When the reaction MoF5* + H2 → MoHF4* + HF on methyl-terminated amorphous SiO2 (model SiOCH, 2.8 Si-CH3 nm⁻² and 1.4 OH nm⁻²) with MoF6 chemisorbed via O-H* + MoF6 → O-MoF5* + HF (1.45 nm² supercell, gas pressure 10 Pa) is calculated with transition-state theory on r²SCAN+rVV10 (remark: not checked against measurements; one patch of a glass that a learned potential made; the slab may have a lower form), the log10 of the rate constant of desorption of the gaseous product in s⁻¹ (250 °C) is 10.9 and the log10 of the reaction probability per collision (250 °C) is -17.8.